Simulation summary

## MoSnSe4 in Imm2
MS0 results
density of states within about 0.2 eV of the Fermi level: 0.260 states/eV per atom
spin polarisation near the Fermi level: 61.53 %
largest spin moment on one atom: 1.427 μB

## W-Cu compound WCu3 in Fm-3m, (001)-plane biaxial strain: -2.4%
WC results
remark: doubtful: the average over energy may be far from the value at the Fermi level itself, and can even change the other way
density of states within about 0.2 eV of the Fermi level: 0.581 states/eV per atom

## Cu4InSn2Sb (copper indium tin antimonide) in I4/mmm
r²SCAN results
density of states within about 0.2 eV of the Fermi level: 0.431 states/eV per atom

## Ru-Cu-Al compound RuCuAl4 in P4/mmm
WC results
density of states within about 0.2 eV of the Fermi level: 0.462 states/eV per atom

## epsilon-Ti2N in P42/mnm, -3% uniaxial strain along [001]
r2SCAN+D3(BJ) results
density of states within about 0.2 eV of the Fermi level: 0.436 states/eV per atom
energy relative to the unstrained cell: 15.70 meV/atom
uniaxial stress, positive in tension: -14.14 GPa

## Ta-Nb-Ru-Co compound Ta3NbRu3Co in Amm2, shear strain of +1.5% between the [100] and [001] directions
AM05 results
remark: doubtful: the average over energy may be far from the value at the Fermi level itself, and can even change the other way
density of states within about 0.2 eV of the Fermi level: 0.890 states/eV per atom

## La6C2SnSb in Fm-3m
WC results
density of states within about 0.2 eV of the Fermi level: 0.627 states/eV per atom
shear modulus (Hill average): 43.13 GPa
Young's modulus (Hill average): 107.1 GPa
elastic constant C11: 140.4 GPa
elastic constant C12: 33.42 GPa
elastic constant C44: 37.34 GPa

## Au-Ag compound AuAg5 in C2/m, P = 16 GPa
r²SCAN results
density of states within about 0.2 eV of the Fermi level: 0.226 states/eV per atom